{"formula": "amorphous InGaZnO4 (cooled at 3 K/ps)", "case": "O atom (bonded to 2 In and 1 Ga at 1.85 to 2.21 Å), defect-free, quenched sample 8", "xc": "LAK on r2SCAN geometries", "remark": "such values missed their lab check; a learned potential made the glass", "C_Q (e²qQ/h) of ¹⁷O [MHz]": 5.43}